DFT results

At the rev-vdW-DF2 level, Al centre with 2 N(CH3)2 groups adsorbed at the Al/Rh-terminated (110) face of RhAl shows a net Bader charge on the adsorbate of 0.34 e, a work function change on adsorption (one adsorbate per 1.01 nm²) of -1.22 eV and a highest harmonic wavenumber of the adsorbate of 2981 cm-1.
According to r²SCAN, an O atom (bonded to 2 In and 1 Ga; 2.96 Å from the defect) at an O vacancy holding one H (charge -1; as H on metal; the missing O was bonded to 1 In, 1 Ga and 1 Zn; nearest metals Zn at 1.8 Å, In at 1.8 Å, In at 2.8 Å, In at 2.9 Å and Ga at 3.1 Å) in a-InGaZnO (In:Ga:Zn = 4:2:3) (remark: such values missed their lab check; a learned potential made the glass; metals trap two of the electrons, and in HSE06 such forms are almost never as stable as charge +1) has a quadrupole coupling C_Q of ¹⁷O of 5.59 MHz and a field-gradient asymmetry η of 0.19.
According to r2SCAN+rVV10, the band of the wag of PH2 bonded to Si (one mode per cell) at the reacting site after the step PH3(g) → PH2* + H* (at two neighbouring top atoms (bare Si and bare Si)) on otherwise H-saturated Si(111) surface (cell area 1.2 nm²) (remark: not checked against measurements; this method's intensities are noisy on Si and Ge, and weak ones by twofold or more; the product may have lower forms) has an infrared intensity (per cell, field normal to the surface) of 0.1 km/mol.
At the r²SCAN level, an O atom (bonded to 3 In and 1 Zn; 3.20 Å from the defect) at an O vacancy (charge +2; the missing O was bonded to 3 In; nearest metals In at 2.3 Å, In at 2.5 Å, In at 2.7 Å, In at 3.2 Å and Ga at 3.5 Å) in amorphous InGaZnO4 quenched at 270 K/ps (remark: not checked against measurements; a learned potential made the glass; without the cell's charged background, about 0.2 eV higher per unit of positive charge; with the core hole its sign may differ) shows an initial-state O 1s binding-energy shift (relative to its element's mean in the defect-free film) of -0.13 eV and an initial-state O 1s binding-energy shift (relative to the same atom without the defect) of -0.26 eV.
At the PBEsol (partly with r2SCAN force constants) + T-matrix and Boltzmann transport level, a scandium-for-indium substitution (ScIn) in InP (electrically neutral) (remark: the same calculation in r2SCAN missed its lab check) shows a lattice thermal conductivity at 300 K (1e17 defects/cm³) of 51.0 W/(m K), a lattice thermal conductivity at 300 K (1e18 defects/cm³) of 49.8 W/(m K), a lattice thermal conductivity at 300 K (1e19 defects/cm³) of 41.2 W/(m K), a lattice thermal conductivity at 300 K (1e20 defects/cm³) of 21.6 W/(m K) and a lattice thermal conductivity at 300 K (1e21 defects/cm³) of 8.81 W/(m K).
At the PBEsol level, layered hexagonal phase of Zn0.67Mg0.33O with gallium on 12.5% of the cation sites and a compensating cation-vacancy concentration of 6.25% of those sites, constrained to stay flat (fully relaxed, single Zn23Mg16Ga6O48 SQS) (remark: not checked against measurements) shows an energy relative to the wurtzite phase of 12.3 meV per formula unit.
According to rev-vdW-DF2//r2SCAN+rVV10, a neutral Ge atom on Al's site in clean AlN(10-10) (1.23 nm² cell) (remark: r2SCAN+rVV10 missed its lab check) has a segregation energy from the sixth atomic layer to the top atomic layer (negative if favourable) of -1.84 eV, a segregation energy from the sixth atomic layer to the second atomic layer (negative if favourable) of -0.94 eV, a segregation energy from the sixth atomic layer to the third atomic layer (negative if favourable) of -0.36 eV and a segregation energy from the sixth atomic layer to the fourth atomic layer (negative if favourable) of -0.37 eV.
According to rev-vdW-DF2 on r2SCAN+rVV10 geometries, one Cu atom on free-standing monolayer 1H-MoSe2 with two Se vacancies, one in each face and as close as they can be (remark: not checked against measurements) has a barrier to pass through the sheet from where it lands of 2.07 eV.
According to r²SCAN, a free-standing 1.16 nm diameter [10-10] nanowire of Os [P63/mmc] (36 atoms per repeat) (remark: magnetic here, unlike the bulk, perhaps spuriously) has a mean change in bond length on relaxing from the ideal cut of -1.6 % and a largest distance between nuclei across the wire of 10.6 Å.
At the HSE06-D3(BJ)//r2SCAN+rVV10 level, the reaction O-[C4H12NSi]* + Ti(NMe2)4 → O-Ti(NMe2)3* + [C4H12NSi]NMe2 (Ti(NMe2)4 = tetrakis(dimethylamido)titanium) at a full inhibitor layer of bis(dimethylamino)dimethylsilane (bound by SiMe2(NMe2)2 + H* → SiC4H12N* + C2H7N; 2.1 per nm²) on amorphous SiO2 with 4.1 OH per nm² (1.45 nm² cell) (remark: not checked against measurements; an unconfirmed saddle; one patch of a glass that a learned potential made; the slab has a lower form) shows a transition-state energy (relative to the separated reactants) of 1.68 eV and an activation barrier (from the adsorbed state) of 2.45 eV.
According to r2SCAN-D4//ωB97X-D3(BJ), the gas-phase silylation MoO2I2 + Si2H6 → MoO2(SiH3)I + SiH3I (remark: not checked against measurements; DFT didn't confirm the whole path; part of the path wasn't followed, so the barrier may be higher) has a transition-state enthalpy at 298 K (relative to the separated reactants, singlet path) of 131.6 kJ/mol.
At the LDA on r2SCAN geometries level, 1/2[1-10](111) slip in AlSb [F-43m, cubic] (shuffle-type slip, both in-plane axes shortened by 2%) (remark: not checked against measurements) shows a unstable stacking fault energy (also relaxed sideways) of 690 mJ/m².
According to RPBE, Zr segregant at the coincidence interface between Cu(111) and β-Si3N4(0001) (1 solute per 0.50 nm², 9:1 surface unit cell match, twist angle 0°, Si3N4 strain -0.3% and -0.3%) (remark: not checked against measurements; an idealized interface, with no sites tried inside the Si3N4) has a segregation energy from a substitutional site in bulk Cu (negative if bound) (most stable site) of -1.29 eV.
At the ωB97X-D3(BJ) level, gaseous P(OH)2⁺ (singlet, cation of: dihydroxophosphorus) shows a shortest P-O distance (center to ligand) of 1.536 Å, a longest P-O distance (center to ligand) of 1.554 Å and a O-P-O angle of 103 degrees.
According to RPBE//rev-vdW-DF2, NCCN(ads) → 2 CN(ads) on Rh(111) (remark: not checked against measurements) has a reaction energy (each species adsorbed separately) of -0.34 eV.
At the r2SCAN+rVV10 level, a Hf atom (bonded to 12 C) of intact adsorbed HfCp2Me2 on pristine Ru(0001) (0.99 nm⁻² coverage) (remark: at best metastable, as a reacted form is lower) shows a shortest bond length Hf-C of 2.23 Å, a longest bond length Hf-C of 2.60 Å and a height above the adsorbate-free surface's top heavy atom of 4.4 Å.
According to transition-state theory on rev-vdW-DF2, one Cu adatom on bare c-TaN(100) (distorted) (remark: the same calculation in r2SCAN+rVV10 missed its lab check on barriers; a soft, vacancy-free slab, unlike the real crystal) has a rate per path of hopping in the second easiest direction (25 °C) of 2.7e+08 s⁻¹, a rate per path of hopping in the second easiest direction (100 °C) of 1.6e+09 s⁻¹, a rate per path of hopping in the second easiest direction (250 °C) of 1.2e+10 s⁻¹ and a rate per path of hopping in the second easiest direction (400 °C) of 3.8e+10 s⁻¹.
According to r²SCAN, an O atom (neighbours Zn at 1.90 Å (which has 4 O), Zn at 1.90 Å (5 O), Zn at 1.98 Å (4 O), Ga at 2.26 Å (5 O); 3.98 Å from the defect) with the most spin in its sphere at interstitial H (charge 0; as H on metal; nearest metals Zn at 1.6 Å, In at 2.2 Å, Ga at 2.5 Å, Ga at 3.1 Å and Ga at 3.2 Å) in a-InGaZnO (In:Ga:Zn = 1:3:2) (remark: a learned potential made the glass; the structure isn't a minimum in HSE06; this form is never the stable one in HSE06) has an isotropic ¹⁷O hyperfine coupling of -22.0 MHz, a principal ¹⁷O hyperfine value (smallest in size) of 8.0 MHz, a principal ¹⁷O hyperfine value (middle in size) of 8.4 MHz and a principal ¹⁷O hyperfine value (largest in size) of -82.3 MHz.
According to r2SCAN + T-matrix and Boltzmann transport, a fluorine-for-oxygen substitution (FO) in wurtzite BeO [P6_3mc, hexagonal] (charge state +1, free-carrier scattering neglected, defect concentration 1 × 10²⁰ cm⁻³, directionally averaged) (remark: this method missed its lab check on dopants that give free carriers; the defect's scattering is probably a little low) has a reduction of the lattice thermal conductivity at 300 K of 33 % and an added thermal resistivity at 300 K of 1.4 m K/kW.
According to rev-vdW-DF2, substitutional I on the Ti site 4.2 Å below the Si-terminated C49-TiSi2(021) surface (axes a < c < b) (remark: this method missed its lab check on pure metals; the real surface would probably be partly covered by its own adatoms) has a substitution energy (I taken from gaseous HI minus ½ H2, Ti returned to solid Ti) of 7.14 eV.
According to RPBE + Boltzmann transport with electron-phonon scattering, RhZn [Pm-3m] (remark: the same calculation in r2SCAN missed its lab check on Hall coefficients for a constant mean free path) has an ordinary weak-field Hall coefficient at 295 K (negative if electron-like) of 1.65 ×10⁻¹⁰ m³/C and a phonon-limited Hall mobility at 295 K of 29 cm²/(V s).
According to HSE06, the nitrogen-nitrogen pair (NO–NO) in sapphire (Al2O3) (charge +1, spin 1/2, about C1 symmetry, nucleus: O with 4 Al at 1.85 to 2.00 Å, 2.68 Å from the atom with the most spin) has a principal ¹⁷O hyperfine value (smallest in size) of -4.74 MHz, a principal ¹⁷O hyperfine value (middle in size) of -4.75 MHz, a principal ¹⁷O hyperfine value (largest in size) of -17.3 MHz and a core-polarization part of the isotropic ¹⁷O hyperfine coupling of 3.13 MHz.
At the optB88-vdW//rev-vdW-DF2 level, the reaction Mo(CH2CHCH2)* + H* → Mo* + CH3CHCH2* on Mo(111) (remark: this method puts whole depositions too far uphill) shows a reaction energy (each species adsorbed separately) of 0.54 eV.
At the r2SCAN+rVV10 level, an MFM capacitor at V = 0 (film: Pca21 Hf0.5Zr0.5O2 (001), both electrodes: Mo (110)) (8 cation planes thick, ordered alloy, bcc Mo strained to fit the film, abrupt single-domain model, polarization counted from cubic fluorite, with 1 O added for each outermost cation at its top interface, polarized toward the top interface, planes counted from the interface that the polarization points away from) (remark: not checked against measurements) shows an out-of-plane polar cation-anion offset in cation plane 8 of 0.27 Å.